Relaxed structures from a DFT study of the reaction CCTBA → CO* + C11H10Co2O5* (dissociative adsorption) on bare Co(0001)

They can include metastable forms and reference structures, such as a clean host or a free molecule. Learned potentials proposed many of the starting structures, and made any amorphous part.

A slab (C12Co66H10O6, net moment 113.7 μB), relaxed in r2SCAN+rVV10 with the first 32 atoms held:
94
Lattice="9.8533 0 0 -4.9267 8.5332 0 0 0 27.5" pbc="T T F"
Co 0 1.422 6
Co 2.463 1.422 6
Co 4.927 1.422 6
Co 7.39 1.422 6
Co -1.232 3.555 6
Co 1.232 3.555 6
Co 3.695 3.555 6
Co 6.158 3.555 6
Co -2.463 5.689 6
Co 0 5.689 6
Co 2.463 5.689 6
Co 4.927 5.689 6
Co -3.695 7.822 6
Co -1.232 7.822 6
Co 1.232 7.822 6
Co 3.695 7.822 6
Co 1.232 0.711 8.001
Co 3.695 0.711 8.001
Co 6.158 0.711 8.001
Co 8.622 0.711 8.001
Co 0 2.844 8.001
Co 2.463 2.844 8.001
Co 4.927 2.844 8.001
Co 7.39 2.844 8.001
Co -1.232 4.978 8.001
Co 1.232 4.978 8.001
Co 3.695 4.978 8.001
Co 6.158 4.978 8.001
Co -2.463 7.111 8.001
Co 0 7.111 8.001
Co 2.463 7.111 8.001
Co 4.927 7.111 8.001
Co 3.686 3.546 10.043
Co -1.218 3.55 10.043
Co 6.175 3.554 10.033
Co -2.46 5.692 10.029
Co 2.461 5.693 10.038
Co 3.701 7.818 10.041
Co 0.022 1.417 10.075
Co 2.448 1.421 10.11
Co 4.934 1.417 10.055
Co 7.386 1.41 10.058
Co 1.241 3.561 10.059
Co -0.006 5.711 10.063
Co 4.933 5.697 10.053
Co -3.703 7.839 10.085
Co -1.236 7.839 10.069
Co 1.206 7.825 10.095
Co 4.946 2.88 11.924
Co 6.166 4.948 11.943
Co 3.676 4.983 11.935
Co 6.2 0.724 12.042
Co 8.661 0.715 11.954
Co 3.738 0.767 12.041
Co 0.001 2.828 11.97
Co 7.419 2.839 11.961
Co 2.457 2.906 12.034
Co -1.227 4.968 11.964
Co 1.192 5.016 11.961
Co -2.492 7.026 11.978
Co 2.441 7.097 11.952
Co 4.871 7.09 12.016
Co -0.075 7.126 12.16
Co 1.293 0.684 12.258
C -0.021 8.514 13.532
C 2.549 1.482 13.587
C -3.516 7.32 13.57
O 5.846 0.461 14.15
O 5.328 6.834 14.058
Co -1.957 8.242 14.079
O 2.579 2.557 14.164
H -0.248 0.514 14.919
O 1.328 6.031 15.344
O 6.799 4.462 15.373
H 0.598 1.974 15.471
C -2.427 5.387 15.614
C 0.25 6.333 15.574
C 3.557 0.206 15.85
C 0.096 1.063 15.797
Co -1.42 6.806 16.015
C -2.638 8.353 15.963
H 4.266 0.971 16.126
H 4.872 6.866 16.329
H 9.068 1.346 16.377
C 1.013 0.202 16.681
C 5.166 7.504 17.161
H 1.948 1.952 17.582
H 4.262 7.828 17.68
C -1.308 6.597 17.75
C 1.441 1.04 17.899
H 5.764 6.915 17.859
H 2.112 0.476 18.55
H 0.558 1.316 18.48
O -1.234 6.462 18.884

A slab (C12Co66H10O6, net moment 113.8 μB), relaxed in r2SCAN+rVV10 with the first 32 atoms held:
94
Lattice="9.8533 0 0 -4.9267 8.5332 0 0 0 27.5" pbc="T T F"
Co 0 1.422 6
Co 2.463 1.422 6
Co 4.927 1.422 6
Co 7.39 1.422 6
Co -1.232 3.555 6
Co 1.232 3.555 6
Co 3.695 3.555 6
Co 6.158 3.555 6
Co -2.463 5.689 6
Co 0 5.689 6
Co 2.463 5.689 6
Co 4.927 5.689 6
Co -3.695 7.822 6
Co -1.232 7.822 6
Co 1.232 7.822 6
Co 3.695 7.822 6
Co 1.232 0.711 8.001
Co 3.695 0.711 8.001
Co 6.158 0.711 8.001
Co 8.622 0.711 8.001
Co 0 2.844 8.001
Co 2.463 2.844 8.001
Co 4.927 2.844 8.001
Co 7.39 2.844 8.001
Co -1.232 4.978 8.001
Co 1.232 4.978 8.001
Co 3.695 4.978 8.001
Co 6.158 4.978 8.001
Co -2.463 7.111 8.001
Co 0 7.111 8.001
Co 2.463 7.111 8.001
Co 4.927 7.111 8.001
Co -0.004 1.435 10.046
Co 2.466 1.422 10.038
Co 4.933 1.416 10.03
Co 1.226 3.553 10.031
Co -3.701 7.83 10.03
Co 1.23 7.807 10.045
Co 7.401 1.435 10.056
Co -1.248 3.589 10.114
Co 3.691 3.572 10.05
Co 6.164 3.552 10.056
Co -2.471 5.684 10.088
Co -0.034 5.689 10.082
Co 2.464 5.68 10.054
Co 4.921 5.696 10.106
Co -1.227 7.82 10.052
Co 3.715 7.817 10.064
Co 6.177 0.71 11.936
Co 4.89 2.813 11.928
Co 1.187 4.978 11.944
Co 2.492 7.118 11.945
Co 1.218 0.724 11.954
Co 8.657 0.684 11.968
Co 3.684 0.753 11.958
Co 2.433 2.842 11.955
Co 7.394 2.802 12.042
Co 0.006 2.87 11.972
Co 3.635 4.956 12.041
Co 0.047 7.129 12.023
Co -2.476 7.183 11.968
Co 6.114 4.894 12.059
Co 5.003 7.091 12.139
Co -1.281 5.011 12.279
C 4.962 5.698 13.526
C -1.442 6.961 13.545
C 7.295 4.203 13.583
O -0.451 7.479 14.045
O 4.008 5.215 14.122
Co -2.982 5.997 14.071
O 7.298 3.151 14.202
H 0.271 5.282 14.869
O 2.986 1.267 15.406
H -0.532 3.785 15.393
O 3.574 8.151 15.351
C 2.382 0.324 15.634
C 4.656 7.862 15.581
C -0.054 4.703 15.736
C 6.311 5.48 15.843
C -2.278 5.886 15.944
Co -3.521 7.412 16.018
H 5.618 4.702 16.124
H 0.84 4.432 16.304
H 0.032 7.419 16.322
C -0.988 5.519 16.643
C -0.243 6.76 17.144
H -1.868 3.724 17.511
H 0.671 6.449 17.655
C -1.384 4.643 17.846
C -3.635 7.597 17.755
H -0.852 7.323 17.853
H -0.491 4.38 18.416
H -2.068 5.175 18.511
O -3.715 7.714 18.891

A slab (C12Co66H10O6, net moment 113.7 μB), relaxed in r2SCAN+rVV10 with the first 32 atoms held:
94
Lattice="9.8533 0 0 -4.9267 8.5332 0 0 0 27.5" pbc="T T F"
Co 0 1.422 6
Co 2.463 1.422 6
Co 4.927 1.422 6
Co 7.39 1.422 6
Co -1.232 3.555 6
Co 1.232 3.555 6
Co 3.695 3.555 6
Co 6.158 3.555 6
Co -2.463 5.689 6
Co 0 5.689 6
Co 2.463 5.689 6
Co 4.927 5.689 6
Co -3.695 7.822 6
Co -1.232 7.822 6
Co 1.232 7.822 6
Co 3.695 7.822 6
Co 1.232 0.711 8.001
Co 3.695 0.711 8.001
Co 6.158 0.711 8.001
Co 8.622 0.711 8.001
Co 0 2.844 8.001
Co 2.463 2.844 8.001
Co 4.927 2.844 8.001
Co 7.39 2.844 8.001
Co -1.232 4.978 8.001
Co 1.232 4.978 8.001
Co 3.695 4.978 8.001
Co 6.158 4.978 8.001
Co -2.463 7.111 8.001
Co 0 7.111 8.001
Co 2.463 7.111 8.001
Co 4.927 7.111 8.001
Co 7.388 1.408 10.049
Co 1.239 3.548 10.047
Co -1.246 3.555 10.029
Co 6.137 3.567 10.043
Co -0.009 5.686 10.042
Co 2.455 5.692 10.029
Co -1.237 7.815 10.029
Co 1.232 7.819 10.045
Co -0.012 1.418 10.057
Co 2.451 1.419 10.103
Co 4.9 1.411 10.059
Co 3.677 3.558 10.054
Co -2.477 5.692 10.063
Co 4.933 5.718 10.083
Co -3.71 7.829 10.111
Co 3.72 7.815 10.107
Co 4.917 2.827 11.941
Co 7.378 2.832 11.93
Co -0.01 2.889 11.929
Co 3.711 5.017 11.947
Co 6.116 0.698 11.952
Co 8.58 0.727 12.02
Co 2.481 2.899 12.043
Co 6.148 4.933 12.026
Co -1.2 4.966 11.956
Co 1.243 4.99 11.952
Co -2.412 7.102 11.996
Co 0.014 7.109 11.961
Co 2.483 7.085 11.965
Co 3.65 0.654 12.081
Co 1.174 0.786 12.086
Co 4.979 7.121 12.317
C 2.418 1.316 13.529
C -3.206 6.325 13.529
C 9.741 0.029 13.618
O 6.666 5.204 14.045
O 8.78 0.594 14.127
O 2.632 2.399 14.067
H -0.134 7.17 14.189
Co -3.256 8.136 14.158
H 4.954 1.141 14.485
C 0.057 7.079 15.269
H 1.139 7.092 15.421
C 4.98 1.03 15.576
H -0.34 6.115 15.593
C -2.084 8.185 15.769
H 6.029 1.036 15.881
O 0.48 3.151 15.852
C -3.034 7.251 15.884
H 4.475 1.894 16.012
C -0.598 8.254 16.01
C 0.809 2.08 16.075
H -3.18 6.213 16.138
Co 1.144 0.371 16.474
C 4.438 8.221 16.71
O 3.432 7.715 16.9
C -0.361 8.06 17.52
H 0.709 7.937 17.696
H -0.879 7.174 17.892
H 4.225 0.396 18.082
C 1.597 0.608 18.156
O 1.829 0.789 19.261

A slab (C12Co66H10O6, net moment 114.6 μB), relaxed in r2SCAN+rVV10 with the first 32 atoms held:
94
Lattice="9.8533 0 0 -4.9267 8.5332 0 0 0 27.5" pbc="T T F"
Co 0 1.422 6
Co 2.463 1.422 6
Co 4.927 1.422 6
Co 7.39 1.422 6
Co -1.232 3.556 6
Co 1.232 3.556 6
Co 3.695 3.556 6
Co 6.158 3.556 6
Co -2.463 5.689 6
Co 0 5.689 6
Co 2.463 5.689 6
Co 4.927 5.689 6
Co -3.695 7.822 6
Co -1.232 7.822 6
Co 1.232 7.822 6
Co 3.695 7.822 6
Co 1.232 0.711 8.001
Co 3.695 0.711 8.001
Co 6.158 0.711 8.001
Co 8.622 0.711 8.001
Co 0 2.844 8.001
Co 2.463 2.844 8.001
Co 4.927 2.844 8.001
Co 7.39 2.844 8.001
Co -1.232 4.978 8.001
Co 1.232 4.978 8.001
Co 3.695 4.978 8.001
Co 6.158 4.978 8.001
Co -2.463 7.111 8.001
Co 0 7.111 8.001
Co 2.463 7.111 8.001
Co 4.927 7.111 8.001
Co -0.003 1.423 10.065
Co 2.457 1.424 10.065
Co 4.924 1.423 10.058
Co 7.385 1.423 10.059
Co -1.235 3.557 10.056
Co 1.227 3.559 10.061
Co 3.69 3.558 10.057
Co 6.154 3.563 10.071
Co -2.474 5.689 10.071
Co -0.003 5.693 10.06
Co 2.458 5.693 10.061
Co 4.927 5.688 10.069
Co -3.699 7.829 10.063
Co -1.235 7.823 10.06
Co 1.227 7.823 10.068
Co 3.689 7.823 10.059
Co 1.228 0.717 11.998
Co 3.696 0.712 11.981
Co 6.155 0.71 11.992
Co 8.615 0.711 11.984
Co 4.919 2.836 11.978
Co 7.392 2.836 11.977
Co -0.007 2.851 11.981
Co 2.463 2.851 11.981
Co -1.225 4.982 11.977
Co 1.227 4.98 11.989
Co 3.683 4.983 11.98
Co 6.154 4.975 12.022
Co -2.46 7.117 11.983
Co -0.003 7.114 11.994
Co 2.459 7.114 11.994
Co 4.918 7.117 11.977
O 6.176 4.744 14.607
O 1.341 1.123 14.853
H 3.666 5.984 15.025
C 6.376 5.725 15.17
H 3.736 8.453 15.169
C 1.488 0.085 15.316
H 2.078 5.967 15.787
C 3.151 5.936 15.988
H 2.16 8.495 15.957
C 3.234 8.426 16.14
Co -3.175 7.134 16.202
C -1.399 7.258 16.272
O -0.259 7.339 16.281
H 3.383 4.978 16.459
H 8.472 0.763 16.721
C 3.544 7.113 16.88
C 5.002 7.099 17.232
O 5.492 3.253 17.394
C 5.771 4.31 17.725
C -3.909 7.821 17.862
H 1.679 7.163 17.971
C 2.743 7.064 18.19
Co 6.201 5.95 18.291
H 1.162 0.207 18.408
H 2.896 6.114 18.705
C -1.957 5.851 18.833
H 3.036 7.874 18.861
O -0.865 5.806 19.166
C 5.418 5.969 19.855
O 4.926 5.997 20.886

A slab (C12Co66H10O6, net moment 113.9 μB), relaxed in r2SCAN+rVV10 with the first 32 atoms held:
94
Lattice="9.8533 0 0 -4.9267 8.5332 0 0 0 27.5" pbc="T T F"
Co 0 1.422 6
Co 2.463 1.422 6
Co 4.927 1.422 6
Co 7.39 1.422 6
Co -1.232 3.555 6
Co 1.232 3.555 6
Co 3.695 3.555 6
Co 6.158 3.555 6
Co -2.463 5.689 6
Co 0 5.689 6
Co 2.463 5.689 6
Co 4.927 5.689 6
Co -3.695 7.822 6
Co -1.232 7.822 6
Co 1.232 7.822 6
Co 3.695 7.822 6
Co 1.232 0.711 8.001
Co 3.695 0.711 8.001
Co 6.158 0.711 8.001
Co 8.622 0.711 8.001
Co 0 2.844 8.001
Co 2.463 2.844 8.001
Co 4.927 2.844 8.001
Co 7.39 2.844 8.001
Co -1.232 4.978 8.001
Co 1.232 4.978 8.001
Co 3.695 4.978 8.001
Co 6.158 4.978 8.001
Co -2.463 7.111 8.001
Co 0 7.111 8.001
Co 2.463 7.111 8.001
Co 4.927 7.111 8.001
Co 2.466 1.425 10.03
Co 4.938 1.409 10.019
Co 1.226 3.548 10.027
Co 6.164 3.535 10.008
Co -3.708 7.82 10.037
Co -1.217 7.815 10.048
Co -0.015 1.434 10.062
Co 7.413 1.419 10.057
Co -1.245 3.578 10.109
Co 3.689 3.575 10.051
Co -2.471 5.694 10.061
Co -0.038 5.683 10.109
Co 2.449 5.679 10.078
Co 4.897 5.708 10.055
Co 1.233 7.78 10.071
Co 3.686 7.819 10.114
Co 1.245 0.73 11.939
Co 3.695 0.725 11.928
Co 6.156 0.672 11.92
Co 4.895 2.799 11.917
Co 6.1 4.918 11.904
Co 8.634 0.747 12.02
Co 2.462 2.839 11.958
Co 7.347 2.807 11.997
Co 0.03 2.889 12.033
Co 1.212 4.998 11.966
Co -2.444 7.173 11.976
Co 3.693 4.944 12.078
Co 0.033 7.116 12.07
Co 2.54 7.059 12.12
Co 5.012 7.126 12.102
Co -1.324 4.974 12.25
C 3.835 7.867 13.61
C 0.288 3.388 13.697
C 7.075 4.145 13.651
C -1.514 6.774 13.679
C 3.705 4.258 13.808
Co -3.104 5.904 13.907
O 8.545 0.435 14.092
O 7.122 3.057 14.172
Co 4.173 6.133 14.205
O -0.489 7.132 14.22
O 3.539 3.292 14.472
H 0.979 0.91 14.692
O 0.435 3.693 14.803
H 2.676 0.459 14.966
C 5.639 5.477 15.419
C 5.916 6.766 15.385
C 1.716 0.641 15.452
C 2.939 6.184 15.454
H 1.835 1.503 16.112
H 5.56 4.617 16.067
O 2.133 6.219 16.262
C -3.666 7.955 16.251
H 9.053 0.115 16.441
H -1.639 7.231 16.639
C 4.937 8.293 17.076
C -2.53 7.518 17.199
H 4.594 7.423 17.638
H 0.257 0.552 17.786
H -2.842 6.677 17.82
H -2.274 8.356 17.85

A slab (C12Co66H10O6, net moment 113.9 μB), relaxed in r2SCAN+rVV10 with the first 32 atoms held:
94
Lattice="9.8533 0 0 -4.9267 8.5332 0 0 0 27.5" pbc="T T F"
Co 0 1.422 6
Co 2.463 1.422 6
Co 4.927 1.422 6
Co 7.39 1.422 6
Co -1.232 3.555 6
Co 1.232 3.555 6
Co 3.695 3.555 6
Co 6.158 3.555 6
Co -2.463 5.689 6
Co 0 5.689 6
Co 2.463 5.689 6
Co 4.927 5.689 6
Co -3.695 7.822 6
Co -1.232 7.822 6
Co 1.232 7.822 6
Co 3.695 7.822 6
Co 1.232 0.711 8.001
Co 3.695 0.711 8.001
Co 6.158 0.711 8.001
Co 8.622 0.711 8.001
Co 0 2.844 8.001
Co 2.463 2.844 8.001
Co 4.927 2.844 8.001
Co 7.39 2.844 8.001
Co -1.232 4.978 8.001
Co 1.232 4.978 8.001
Co 3.695 4.978 8.001
Co 6.158 4.978 8.001
Co -2.463 7.111 8.001
Co 0 7.111 8.001
Co 2.463 7.111 8.001
Co 4.927 7.111 8.001
Co 2.466 1.424 10.029
Co 4.937 1.41 10.019
Co 1.225 3.548 10.026
Co 6.163 3.536 10.009
Co 3.69 3.575 10.049
Co -3.708 7.819 10.037
Co -1.217 7.814 10.048
Co -0.015 1.434 10.061
Co 7.413 1.419 10.057
Co -1.246 3.578 10.108
Co -2.471 5.694 10.061
Co -0.038 5.682 10.11
Co 2.449 5.678 10.081
Co 4.896 5.707 10.058
Co 1.233 7.78 10.069
Co 3.686 7.819 10.113
Co 1.245 0.73 11.938
Co 3.693 0.726 11.928
Co 6.156 0.672 11.919
Co 4.893 2.799 11.919
Co 6.101 4.92 11.907
Co 8.634 0.747 12.02
Co 2.461 2.839 11.955
Co 7.347 2.806 11.997
Co 0.029 2.888 12.03
Co 1.212 4.997 11.97
Co -2.444 7.173 11.976
Co 3.693 4.94 12.085
Co 0.034 7.116 12.068
Co 2.541 7.057 12.115
Co 5.012 7.127 12.103
Co -1.324 4.973 12.253
C 7.081 4.148 13.649
C 3.845 7.867 13.615
C 0.313 3.419 13.68
C -1.508 6.78 13.678
C 3.73 4.251 13.811
Co -3.096 5.908 13.909
O 8.546 0.433 14.093
O 7.121 3.059 14.17
Co 4.186 6.136 14.208
O -0.484 7.141 14.218
O 3.586 3.288 14.482
H 0.974 0.922 14.7
O 0.48 3.737 14.781
H 2.673 0.472 14.958
C 5.651 5.483 15.425
C 5.927 6.773 15.387
C 1.717 0.652 15.452
C 2.951 6.18 15.456
H 1.841 1.511 16.114
H 5.573 4.624 16.074
O 2.146 6.216 16.265
C -3.657 7.963 16.252
H 9.059 0.112 16.448
H -1.626 7.248 16.634
C 4.947 8.295 17.081
C -2.517 7.531 17.197
H 4.61 7.423 17.644
H 0.264 0.556 17.79
H -2.823 6.688 17.818
H -2.263 8.37 17.848

A slab (C12Co66H10O6, net moment 113.9 μB), relaxed in r2SCAN+rVV10 with the first 32 atoms held:
94
Lattice="9.8533 0 0 -4.9267 8.5332 0 0 0 27.5" pbc="T T F"
Co 0 1.422 6
Co 2.463 1.422 6
Co 4.927 1.422 6
Co 7.39 1.422 6
Co -1.232 3.555 6
Co 1.232 3.555 6
Co 3.695 3.555 6
Co 6.158 3.555 6
Co -2.463 5.689 6
Co 0 5.689 6
Co 2.463 5.689 6
Co 4.927 5.689 6
Co -3.695 7.822 6
Co -1.232 7.822 6
Co 1.232 7.822 6
Co 3.695 7.822 6
Co 1.232 0.711 8.001
Co 3.695 0.711 8.001
Co 6.158 0.711 8.001
Co 8.622 0.711 8.001
Co 0 2.844 8.001
Co 2.463 2.844 8.001
Co 4.927 2.844 8.001
Co 7.39 2.844 8.001
Co -1.232 4.978 8.001
Co 1.232 4.978 8.001
Co 3.695 4.978 8.001
Co 6.158 4.978 8.001
Co -2.463 7.111 8.001
Co 0 7.111 8.001
Co 2.463 7.111 8.001
Co 4.927 7.111 8.001
Co 2.459 1.42 10.041
Co 4.941 1.424 10.021
Co 1.232 3.541 10.037
Co 3.701 3.549 10.049
Co 2.45 5.681 10.035
Co -3.691 7.817 10.044
Co -1.218 7.809 10.041
Co -0.013 1.409 10.077
Co 7.412 1.43 10.06
Co -1.243 3.585 10.095
Co 6.155 3.55 10.059
Co -2.48 5.69 10.098
Co -0.033 5.687 10.073
Co 4.91 5.7 10.061
Co 1.238 7.796 10.052
Co 3.695 7.823 10.086
Co 3.693 0.729 11.901
Co 6.165 0.694 11.909
Co 1.192 4.978 11.925
Co 1.254 0.744 12.04
Co 8.613 0.713 12.041
Co 2.408 2.848 12.042
Co 4.886 2.792 11.99
Co 7.382 2.822 12.014
Co -0.007 2.878 12.024
Co 3.646 4.921 11.996
Co 6.09 4.96 12.014
Co 2.52 7.024 12.006
Co 0.056 7.119 12.021
Co -2.436 7.198 12.01
Co 5.002 7.166 12.059
Co -1.283 4.992 12.186
C 1.216 2.12 13.411
C 4.233 4.143 13.648
C 7.365 4.209 13.63
C -1.344 6.908 13.681
C 4.13 7.781 13.722
Co -2.849 5.967 14.013
Co 4.35 5.969 14.084
O -0.282 7.294 14.117
O 8.653 0.3 14.153
O 4.39 3.06 14.154
O 7.391 3.122 14.167
O 1.138 2.204 14.587
C 3.132 5.951 15.33
C 5.799 5.516 15.437
H 2.788 0.559 15.511
C -3.309 6.588 15.691
H 5.625 4.594 15.981
H 0.272 0.402 16.23
O 2.334 5.939 16.15
H -0.966 8.06 16.342
C 2.998 0.027 16.439
C -3.04 7.568 16.77
C -4.35 8.318 17.073
H 3.073 0.768 17.238
H 4.698 7.622 17.313
H -1.74 6.136 17.794
H 0.74 0.439 17.932
C -2.637 6.723 17.998
H -3.442 6.048 18.293
H -2.425 7.4 18.829

A slab (C12Co66H10O6, net moment 113.7 μB), relaxed in r2SCAN+rVV10 with the first 32 atoms held:
94
Lattice="9.8533 0 0 -4.9267 8.5332 0 0 0 27.5" pbc="T T F"
Co 0 1.422 6
Co 2.463 1.422 6
Co 4.927 1.422 6
Co 7.39 1.422 6
Co -1.232 3.556 6
Co 1.232 3.556 6
Co 3.695 3.556 6
Co 6.158 3.556 6
Co -2.463 5.689 6
Co 0 5.689 6
Co 2.463 5.689 6
Co 4.927 5.689 6
Co -3.695 7.822 6
Co -1.232 7.822 6
Co 1.232 7.822 6
Co 3.695 7.822 6
Co 1.232 0.711 8.001
Co 3.695 0.711 8.001
Co 6.158 0.711 8.001
Co 8.622 0.711 8.001
Co 0 2.844 8.001
Co 2.463 2.844 8.001
Co 4.927 2.844 8.001
Co 7.39 2.844 8.001
Co -1.232 4.978 8.001
Co 1.232 4.978 8.001
Co 3.695 4.978 8.001
Co 6.158 4.978 8.001
Co -2.463 7.111 8.001
Co 0 7.111 8.001
Co 2.463 7.111 8.001
Co 4.927 7.111 8.001
Co -0.015 1.419 10.05
Co 4.938 1.409 10.044
Co 6.157 3.554 10.044
Co 4.942 5.69 10.049
Co -3.711 7.818 10.027
Co -1.226 7.812 10.029
Co 2.462 1.424 10.059
Co 7.398 1.409 10.065
Co 1.248 3.545 10.053
Co 3.688 3.539 10.06
Co -1.234 3.57 10.07
Co -2.47 5.677 10.081
Co -0.021 5.677 10.064
Co 2.461 5.707 10.06
Co 1.239 7.815 10.088
Co 3.685 7.819 10.115
Co 3.723 0.681 11.945
Co -0.007 2.851 11.941
Co 1.209 4.975 11.942
Co 3.681 4.951 11.932
Co 1.254 0.719 11.991
Co 4.928 2.823 11.956
Co 7.414 2.842 11.964
Co 2.463 2.851 12.049
Co 6.098 4.924 12.029
Co -2.469 7.141 11.956
Co -0.011 7.11 11.977
Co 4.945 7.08 12.042
Co 6.174 0.728 12.05
Co 8.692 0.69 12.083
Co -1.239 4.987 12.12
Co 2.442 7.077 12.073
C 6.553 1.237 13.682
C 1.693 1.32 13.719
C 4.002 7.422 13.709
C 5.724 4.728 13.924
C -1.341 4.733 14.043
Co -2.721 5.963 13.977
Co -4.273 8.313 14.126
O 2.19 2.307 14.193
O 2.981 7.014 14.206
H 0.325 7.528 14.548
O 4.997 4.159 14.651
O 6.752 1.53 14.785
O -0.815 4.028 14.824
C -3.553 6.916 15.427
C -2.225 7.018 15.392
C 0.009 0.582 15.529
H 3.917 0.991 15.509
H 0.459 6.055 15.521
C 0.278 7.128 15.566
H 1.088 7.589 16.133
H 5.604 6.592 16.193
C -1.065 7.458 16.206
C 3.761 0.441 16.437
O -0.407 1.081 16.469
H 2.79 0.722 16.848
H 4.542 0.743 17.138
H -1.191 5.632 17.401
C -1.203 6.712 17.552
H -2.127 6.991 18.06
H -0.358 6.984 18.187
